## aqueous Si(OSiH3)2(OH)-OSiH3 + HCl reaction (Si–O cleavage, SiO2 cluster model), explicit solvation by 3 extra waters, 1 molar etchant in preassociated form, direct channel, not via an adduct
r2SCAN-D4/SMD//B3LYP-D4 results
remark: this method missed its lab check; the change with temperature is unreliable
log10 of the per-bond transition state theory rate in s⁻¹ at 80 °C with 1 M preformed etchant complex: -2.7